ordered Ge0.5Si0.5O2 in Pmn2_1, +2.4% biaxial strain in the (001) plane / DFT-PBE / mean electron mass: 0.33 electron masses